Calculated properties

compound & method & remark & result \\
\hline
ZrO$_{2}$/NiTa interface & r2SCAN meta-GGA & a learned potential made the glass & work function of the parted electrode 4.165 eV; unrelaxed work of separation 3.294 J/m² \\
HfO$_{2}$/crystalline NiW interface, with 7 interfacial O atoms per nm² & r2SCAN meta-GGA & a learned potential made the glass & work function of the parted electrode 5.458 eV; unrelaxed work of separation 2.071 J/m² \\
HfO$_{2}$/crystalline W$_{3}$MoC$_{4}$ interface, with 2 interfacial O atoms per nm² & r2SCAN meta-GGA & a learned potential made the glass & work function of the parted electrode 5.272 eV; unrelaxed work of separation 2.780 J/m² \\
largely disordered AlZn on amorphous Al2O3 with 2 O/nm² between them & r2SCAN meta-GGA & a learned potential made the glass & work function of the parted electrode 4.545 eV; unrelaxed work of separation 2.332 J/m² \\
ZrO$_{2}$/crystalline Ru interface, with 4.5 interfacial O atoms per nm² & r2SCAN meta-GGA & a learned potential made the glass & work function of the parted electrode 5.760 eV; unrelaxed work of separation 1.864 J/m² \\
ZrO$_{2}$/Re$_{3}$Zr interface & r2SCAN meta-GGA & a learned potential made the glass & work function of the parted electrode 3.570 eV; unrelaxed work of separation 3.439 J/m² \\
Nb3Zr on amorphous ZrO2 & r2SCAN meta-GGA & a learned potential made the glass & work function of the parted electrode 3.655 eV; unrelaxed work of separation 3.562 J/m² \\
HfO$_{2}$/crystalline Ir$_{3}$Cr interface & r2SCAN meta-GGA & a learned potential made the glass & work function of the parted electrode 5.318 eV; unrelaxed work of separation 1.919 J/m² \\
crystalline Hf3NbN4 on amorphous Al2O3 with 2 O/nm² between them & r2SCAN meta-GGA & a learned potential made the glass & work function of the parted electrode 4.822 eV; unrelaxed work of separation 3.847 J/m² \\
crystalline Au3Ni on amorphous Al2O3 with 4.5 O/nm² between them & r2SCAN meta-GGA & a learned potential made the glass & work function of the parted electrode 6.122 eV; unrelaxed work of separation 1.759 J/m² \\
largely disordered Tl3Zr on amorphous Al2O3 with 7 O/nm² between them & r2SCAN meta-GGA & a learned potential made the glass & work function of the parted electrode 4.023 eV \\
Al$_{2}$O$_{3}$/crystalline Ti$_{3}$HfN$_{4}$ interface, with 7 interfacial O atoms per nm² & r2SCAN meta-GGA & a learned potential made the glass & work function of the parted electrode 5.880 eV \\